First-principles data

DFT-r2SCAN predicts that Ge1 S4 Sc5 [I4/m, tetragonal] has a calculated band-gap energy of 0.00 eV.
DD-r2SCANH with spin-orbit coupling predicts that Al2 B8 Ba4 Cl3 Na1 O18 [P4₂nm, tetragonal] has a calculated band-gap energy of 7.92 eV.
DFT-HSE06 predicts that Ru2 Sn1 [Pnma, orthorhombic] has a calculated band-gap energy of 0.00 eV.
DFT-HSE06 predicts that Zn4BeS5 [I-4] has a calculated band-gap energy of 3.80 eV.
DFT-r2SCAN predicts that Ga2 Ta3 [P4/mbm, tetragonal] (spin-unpolarized) has a calculated band-gap energy of 0.00 eV.
r2SCAN+rVV10 gives La2ZnSb4 [P-4m2] a calculated band-gap energy of 0.00 eV.
DD-r2SCANH gives Al2CS [R-3m] a calculated band-gap energy of 4.02 eV.
an optimally tuned hybrid with spin-orbit coupling predicts that Rb1 Te3 Y1 Zn1 [Cmcm, orthorhombic] has a calculated band-gap energy of 2.52 eV.
DFT-HSE06 gives Na2CuP [Cmcm] a calculated band-gap energy of 1.31 eV.
DFT-HSE06 gives Ba4 O10 Sn3 [Cmce, orthorhombic] a calculated band-gap energy of 4.66 eV.
r2SCAN+rVV10 gives Mo1 O20 P4 V3 [P2, monoclinic] a calculated band-gap energy of 0.11 eV.
DD-r2SCANH with spin-orbit coupling predicts that Cs3Ca2Cl7 [I4/mmm] has a calculated band-gap energy of 8.64 eV.
DFT-HSE06 gives Li1 P1 Sr1 [P6₃/mmc, hexagonal] a calculated band-gap energy of 2.08 eV.
r2SCAN+rVV10 gives Pb6Se5 [C2/m] a calculated band-gap energy of 0.00 eV.
DFT-HSE06 gives ScSiSe3 [P-31m] a calculated band-gap energy of 2.03 eV.
DFT-HSE06 gives Cs2PtC2 [P-3m1] a calculated band-gap energy of 1.93 eV.